DFT results

aqueous [SbCl5]²⁻, square pyramidal, singlet by B3LYP-D4/C-PCM with no outer waters -> shortest bond distance d(Sb–Cl) 2.462 Å, Sb–Cl bond length (max) 2.688 Å